First-principles data

According to r2SCAN, an O atom (bonded to 1 In and 3 Ga; 3.99 Å from the defect) at an O vacancy (charge 0; the missing O was bonded to 3 Ga; nearest metals Ga at 1.4 Å, Ga at 1.6 Å, Ga at 2.1 Å, Ga at 2.8 Å and Ga at 3.4 Å) in amorphous In-Ga-Zn oxide (In:Ga:Zn = 1:4:1) (remark: such values missed their lab check; a learned potential made the glass) has an electric quadrupole coupling constant C_Q of the O-17 nucleus of 2.51 MHz and an asymmetry parameter η of the electric field gradient tensor of 0.62.

At the RPBE//rev-vdW-DF2 level, Ru(Me-amd)2(CO)2 adsorbed on Ru(0001) precovered with 10.1 H per nm² (1.59 nm² cell, Me-amd: N,N'-dimethylacetamidinate) (remark: the same calculation in rev-vdW-DF2 missed its lab check on clean surfaces; the search may have missed a lower arrangement of the layer) shows an adsorption energy E_ads (negative = bound) of 0.58 eV and an E_ads − E_ads(clean surface), positive if weaker of 0.75 eV.

At the ωB97M-V//ωB97X-D3(BJ) level, the reaction C2F3I⁺(g) → C2F3(g) + I⁺(g) (parent molecule: trifluoroiodoethylene) (remark: not checked against measurements) shows a ΔE_diss(0 K) of 4.00 eV.

At the optB86b-vdW level, a 5-layer stack of WSe2 in AbA BcB CbC BaB AcA stacking (anion positions in capital letters, lowest atomic plane first) (remark: not checked against measurements) shows an absolute VBM position (referenced to the vacuum above) of -5.126 eV and an energy of the conduction band bottom with the top-side vacuum level set to zero of -4.069 eV.